First-principles data

- 3C-SiC in F-43m, Cu on Si's site, 3C polytype, charge 0, spin 3/2, about Td symmetry, nucleus: Si with 4 C at 1.86 to 1.89 Å, 3.09 Å from the atom with the most spin, mean of 12 alike: HSE06 (remark: the isotropic part lacks core polarization) eigenvalue of A(²⁹Si) closest to zero 3.79 MHz, middle principal silicon-29 HFC value by magnitude 5.10 MHz, largest-magnitude principal value of the ²⁹Si hyperfine tensor 5.27 MHz
- Si-I, Ga–Zn defect pair (Ga_Si–Zn_Si), net spin 1 μB at charge 0 and 0 μB at charge -1: DD-r2SCAN (remark: depends on the cell's size; such values missed their lab check) vertical PL energy, conduction band electron captured by the defect at q = 0 0.86 eV, Franck-Condon photoionization energy for electron release from charge -1 0.96 eV, vertical optical emission energy, defect to valence band, charge -1 before capture 0.19 eV, vertical absorption energy for exciting a valence band electron to the defect at charge 0 0.29 eV
- reconstructed a-Al2O3 surface with OH, where F has displaced OH at 5.4 per square nanometre, recoil ejection of AlF from the surface, kick along the outward normal to the group AlF as a whole with ligands that it shared with its neighbours, which has 3 Al-O and 1 F-Al bonds to the surface and whose Al lies 2.24 Å below the highest atom, 1.11 nm² cell at 0 K, one trajectory after a recoil of 21.57 eV, the departing fragment being the kicked atoms with any ligands that hung on them, less any that have broken away: r2SCAN molecular dynamics (remark: a learned potential made the glass) departing fragment's kinetic energy normal to the surface at 5.72 fs 19.98 eV, departing fragment's kinetic energy normal to the surface at 11.66 fs 17.93 eV, departing fragment's kinetic energy normal to the surface at 16.81 fs 15.93 eV, departing fragment's kinetic energy normal to the surface at 24.27 fs 12.60 eV, departing fragment's kinetic energy normal to the surface at 30.82 fs 9.69 eV, departing fragment's kinetic energy normal to the surface at 39.83 fs 6.08 eV
- a-In–Ga–Zn–O with cation ratio In:Ga:Zn = 2:1:1, Ga atom (bonded to 5 O at 1.85 to 1.98 Å), defect-free, quenched sample 8: LAK on r2SCAN geometries (remark: such values missed their lab check; a learned potential made the glass) nuclear quadrupole coupling constant C_Q of ⁷¹Ga 9.1 MHz
- reaction SiH3N(CH3)2* → N(CH3)2* + SiH3* on Si-terminated PtSi(011) (axes b < a < c) precovered with 15.8 Si per nm², 1.58 nm² cell: rev-vdW-DF2 (remark: the surface itself rearranges; the search may have missed a lower arrangement of the layer; DFT didn't follow the whole path) stretched N-Si bond length in the TS geometry (bond breaking) 1.91 Å, magnitude of the imaginary vibrational wavenumber at the saddle point, slab kept rigid 75 cm^-1, transition-state net Bader charge of the adsorbate -0.18 e, change in forward activation energy on including zero-point energy -0.02 eV
- breaking of the Si-N bond of the SiN_x model cluster Si(NHSiH3)3-NH2 by the H3PO4/H3O⁺ pair in water, 3 further explicit waters, etchant at 1 mol/L, its parts already together, associative path: LC-ωPBE-D3(BJ)/SMD//B3LYP-D4 (remark: this method missed its lab check; the change with temperature is unreliable; ωB97M-V's Si-N barriers are far below those from measured etch rates) log10 of the pseudo-first-order Eyring rate constant per bond in s⁻¹ at 160 °C and 1 mol/L preassociated etchant 10.3
- adsorbate-free β-Ga2O3(010) surface, band of the rock of CH3 bonded to Si (mixed with the antisymmetric Si-C stretch of CH3 bonded to Si; the 2nd highest in wavenumber of 3 such; 2 modes per cell) at the reacting site after the step SiMe3(NMe2) → SiMe3* + NMe2*, 1.4 nm² cell: r2SCAN+rVV10 (remark: not checked against measurements; the product may have lower forms) IR intensity per cell from the dynamic dipole normal to the surface 3.8 km/mol
- bare Ge(111), with adatoms and rest atoms (2×2), etch step COF2(g) → COF (on 1 Ge) + F (on 1 Ge) (COF2 breaking its C-F bond), 1.66 nm² cell: r2SCAN+rVV10 zero-point energy correction to the adsorption energy prior to reaction 0.01 eV, ZPE(product) − ZPE(separated reactants) -0.03 eV
- amorphous oxide of In and Zn in the atomic ratio 1:5, Zn atom (bonded to 4 O; 3.48 Å from the defect) at an O vacancy holding one H (charge +1; as H on metal; the missing O was bonded to 2 In and 2 Zn; nearest metals Zn at 2.0 Å, Zn at 2.0 Å, In at 2.2 Å, In at 2.9 Å and Zn at 3.2 Å): r2SCAN (remark: not checked against measurements; a learned potential made the glass; without the cell's charged background, about 0.2 eV higher per unit of positive charge; with the core hole its sign may differ) initial-state ΔBE(Zn 1s) vs. the Zn mean in the defect-free film 0.17 eV, Zn 1s binding energy shift in the initial-state approximation, relative to the same atom without the defect -0.02 eV
- amorphous oxide of Ga and Zn in the atomic ratio 1:1, Zn atom (bonded to 4 O; 3.42 Å from the defect) at an O vacancy holding two H (charge 0; as two H on metals; the missing O was bonded to 1 Ga and 2 Zn; nearest metals Ga at 1.8 Å, Zn at 2.0 Å, Zn at 2.1 Å, Zn at 2.8 Å and Zn at 3.7 Å): r2SCAN (remark: not checked against measurements; a learned potential made the glass; with the core hole its sign may differ) initial-state ΔBE(Zn 1s) vs. the Zn mean in the defect-free film -0.16 eV, Zn 1s binding energy shift in the initial-state approximation, relative to the same atom without the defect 0.03 eV
- α-AlF3(01-12), six-coordinated site, reaction Al* + 3 F* + DME(g) → Al vacancy + AlF3(DME)(g) (DME = 1,2-dimethoxyethane) at a top Al atom (originally bonded to 6 F), 1.92 nm² cell: HSE06-D3(BJ)//r2SCAN+rVV10 (remark: not checked against measurements) overall reaction energy, normalized per atom removed 3.73 eV
- bare InP(110), surface In atom (bonded to 3 P, and to N of the adsorbate; 0.3 Å below the adsorbate-free surface's top heavy atom) beside intact adsorbed SiMe3(NHSiMe3), coverage 0.68 per nm²: PBEsol ΔSCF on r2SCAN+rVV10 geometries (remark: its lab check passed, but had no case like this; its calibration, in a metal, may not carry over) binding energy Eb of the indium 3d5/2 level with respect to the vacuum level of the surface without adsorbates (calibrated to one measured line) 449.23 eV
- gas-phase ligand exchange between SiF4 and SiH3N(CH3)2 to form SiF3N(CH3)2 and SiH3F: ωB97M-V//ωB97X-D3(BJ) (remark: not checked against measurements) ΔG of reaction at 100 °C and 1 bar -16.0 kJ/mol, ΔG of reaction at 200 °C and 1 bar -15.8 kJ/mol, ΔG of reaction at 300 °C and 1 bar -15.5 kJ/mol, ΔG of reaction at 400 °C and 1 bar -15.1 kJ/mol
- amorphous oxide of In and Ga in the atomic ratio 2:1, O atom (bonded to 3 In and 1 Ga; to 2 In and 1 Ga without the defect; 3.31 Å from the defect) at an O vacancy holding one H (charge -1; as H on metal; the missing O was bonded to 2 In and 1 Ga; nearest metals In at 1.9 Å, In at 2.0 Å, Ga at 2.8 Å, In at 3.4 Å and In at 3.4 Å): r2SCAN (remark: not checked against measurements; a learned potential made the glass; it may ionize in a larger cell; metals trap two of the electrons, and in HSE06 such forms are almost never as stable as charge +1; includes a lasting rearrangement of the glass; without the cell's charged background, about 0.2 eV higher per unit of positive charge; with the core hole its sign may differ) initial-state ΔBE(O 1s) vs. the O mean in the defect-free film 0.04 eV, O 1s binding energy shift in the initial-state approximation, relative to the same atom without the defect 0.19 eV
- Sn on W's site beside a vacancy of Se in free-standing monolayer 2H-WSe2: HSE06 (remark: a charge is only barely stable; such values missed their lab check) (1+/0) donor level above the valence band 0.13 eV, (1+/0) donor level below the conduction band 1.94 eV, vacuum-referenced (+1/0) charge transition level -5.34 eV
- gas-phase ion-pair formation e⁻ + BCl2(iPr-amd) → BCl(iPr-amd)⁺ + Cl⁻ + e⁻, iPr-amd: N,N'-diisopropylacetamidinato: ωB97M-V//ωB97X-D3(BJ) (remark: not checked against measurements) 0 K thermochemical threshold energy 6.10 eV